First-principles data

BiSbSe2Te (R3m), 2D sheet, 1-layer slab
functional: LDA
cleavage energy: 0.42 J/m^2